Computed values

crystal; case; functional; remark; ¹⁷O quadrupolar coupling constant C_Q [MHz]; EFG tensor asymmetry
amorphous InGaZnO4 of low density (5.53 g/cm³); "O atom (bonded to 1 Ga and 3 Zn; 4.00 Å from the defect) at interstitial H (charge +1; as a hydroxyl; nearest metals Zn at 2.4 Å, Zn at 2.4 Å, Zn at 2.4 Å, Ga at 2.4 Å and In at 2.7 Å)"; r²SCAN; "such values missed their lab check; a learned potential made the glass"; 4.06; 0.27